Computed values

When Mn₂FePdNi₂ (No. 99) is calculated with r2SCAN+rVV10, the density of states within about 0.4 eV of the Fermi level is 0.499 states/eV per atom, the spin polarisation near the Fermi level is -45.91 % and the largest spin moment on one atom is 3.969 μB.

We ran PBEsol on W₂MoGe₃Si₃ (No. 8) and found that its density of states within about 0.4 eV of the Fermi level is 0.192 states/eV per atom.